Computed values

H/TiN(100) (single adatom, bare surface)
functional: r2SCAN+rVV10
remark: not checked against measurements; the program warned about an electronic state
energy of adsorption from the free atom (negative for stable adsorption): -2.235 eV

single Rh adatom on 2 ML pseudomorphic Ir/Rh(111)
functional: r2SCAN+rVV10
remark: this method missed its lab check on metal adatoms; the program warned about an electronic state; the slab's magnetism may be an artefact; the added element's arrangement is assumed
energy of adsorption from the free atom (negative for stable adsorption): -4.549 eV

single Cu adatom on one layer of pseudomorphic Ru on Ir(111)
functional: r2SCAN+rVV10
remark: this method missed its lab check on metal adatoms; the program warned about an electronic state; the added element's arrangement is assumed
energy of adsorption from the free atom (negative for stable adsorption): -3.769 eV

single W adatom on one layer of pseudomorphic Re on Ru(0001)
functional: GGA-PBEsol
remark: the same calculation in r2SCAN+rVV10 missed its lab check on metal adatoms; the added element's arrangement is assumed
energy of adsorption from the free atom (negative for stable adsorption): -7.654 eV

isolated Mo adatom on Cu(100) whose top layer contains Zn at a fraction of 1/4
functional: r2SCAN+rVV10
remark: this method missed its lab check on metal adatoms; the added element's arrangement is assumed
energy of adsorption from the free atom (negative for stable adsorption): -2.565 eV

single Mo adatom on 2 ML pseudomorphic Nb/Mo(110)
functional: RPBE
remark: the same calculation in r2SCAN+rVV10 missed its lab check on metal adatoms; the added element's arrangement is assumed
energy of adsorption from the free atom (negative for stable adsorption): -3.758 eV

single Mg adatom on Si(111), with one CH3 on each top Si atom
functional: GGA-PBEsol
remark: the same calculation in r2SCAN+rVV10 missed its lab check on metal adatoms
energy of adsorption from the free atom (negative for stable adsorption): -0.052 eV

In/InAs(110) (single adatom, bare surface)
functional: GGA-PBEsol
remark: the same calculation in r2SCAN+rVV10 missed its lab check on metal adatoms
energy of adsorption from the free atom (negative for stable adsorption): -2.116 eV

a single Ru adatom on W(110) with Sb in a quarter of its top layer
functional: GGA-PBEsol
remark: the same calculation in r2SCAN+rVV10 missed its lab check on metal adatoms; the adatom is metastable, as it's lower once it enters or rearranges the surface; the adatom is partly embedded, or the surface buckles under it; the added element's arrangement is assumed
energy of adsorption from the free atom (negative for stable adsorption): -6.725 eV

Y monomer on monolayer MoS<sub>2</sub>
functional: rev-vdW-DF2
remark: the same calculation in r2SCAN+rVV10 missed its lab check on metal adatoms
energy of adsorption from the free atom (negative for stable adsorption): -2.476 eV

atomic Cu on a single HfS<sub>2</sub> sheet (1T polytype, isolated adatom)
functional: HSE06+D3(BJ)//r2SCAN+rVV10
remark: the same calculation in r2SCAN+rVV10 missed its lab check on metal adatoms; the program warned about an electronic state; may depend on the cell and k-mesh
energy of adsorption from the free atom (negative for stable adsorption): -2.435 eV

single Co adatom on one layer of pseudomorphic Mo on Ta(110)
functional: RPBE
remark: the same calculation in r2SCAN+rVV10 missed its lab check on metal adatoms; the added element's arrangement is assumed
energy of adsorption from the free atom (negative for stable adsorption): -3.728 eV

a single Ru adatom on Co(0001) under 3% of biaxial tension
functional: r2SCAN+rVV10
remark: this method missed its lab check on metal adatoms
energy of adsorption from the free atom (negative for stable adsorption): -4.963 eV